{"formula": "GeSi2C2Sn", "sg": "I-4m2", "xc": "DFT (PBE)", "mean atomic volume [Å³ per atom]": 16}
{"formula": "NaYS2", "sg": "R-3m", "case": "(11-20) surface, 8.0 Å film", "xc": "HSE06@PBE", "VBM depth below vacuum [eV]": 5.7}
{"formula": "HfP", "sg": "Fm-3m", "case": "(001) surface, 7.9 Å film", "xc": "DFT (PBE)", "surface energy per unit area [J m-2]": 0.7}
{"formula": "BaSrZrSnO6", "sg": "No. 82", "xc": "r2SCAN meta-GGA", "calculated density [g/cm^3]": 6.255, "average nearest-neighbor distance [Å]": 2.203, "lattice parameter along the a axis [Å]": 5.821, "unit-cell edge length c [Å]": 8.318, "average distance d_avg from Sr to the 8 nearest atoms [Å]": 2.795, "average distance d_avg from Ba to the 8 nearest atoms [Å]": 2.846}
{"formula": "MgZnO2", "sg": "R-3m", "case": "(10-10) surface, 5.3 Å film", "xc": "RPBE+D3", "calculated electronic band gap [eV]": 1.2, "lab value": "Mg0.5Zn0.5O (alloy): band gap = 4.5 eV (film, metastable solid solution)"}
{"formula": "Hf3ZrTi2N6 (hafnium zirconium titanium nitride)", "sg": "No. 12", "case": "(100)-oriented surface, 14.1 Å slab", "xc": "r2SCAN meta-GGA", "average nearest-neighbor distance [Å]": 2.151, "slab thickness d between the centres of the outermost atoms [Å]": 12.50, "separation of the closest pair of atoms [Å]": 2.069}
{"formula": "intermetallic AgCuAl3", "sg": "No. 156", "xc": "DFT (PBE)", "mean atomic volume [Å³ per atom]": 17}
{"formula": "(100) ordered Cd0.4Hg0.4Zn0.2S surface", "sg": "No. 44", "case": "4.1 Å slab", "xc": "revPBE+D3", "CBM depth below vacuum [eV]": 3.8}
{"formula": "TiTaSi2", "sg": "Immm", "case": "(100) surface, 3.5 Å film", "xc": "DFT (PBE)", "average DOS within approximately ±0.2 eV of the Fermi level [states/eV per atom]": 0.883}
{"formula": "Cs2CdClF3", "sg": "No. 71", "xc": "SevenNet-l3i5 (machine-learned potential)", "remark": "doubtful: the cell and its end members may not have kept one structure", "energy of mixing ΔE_mix (reference states: Cs2CdCl4 and Cs2CdF4, both in space group I4/mmm) [meV atom⁻¹]": 74.09}
{"formula": "SeS", "sg": "P4/mmm", "case": "(001) surface, 13.7 Å film", "xc": "r2SCAN meta-GGA", "workfunction [eV]": 5.2}
{"formula": "(100) orthorhombic PtSi surface", "sg": "No. 62", "case": "8.4 Å slab", "xc": "DFT (PBE)", "remark": "doubtful: it includes the strain energy of another functional's geometry", "surface energy per unit area [J m-2]": 1.5}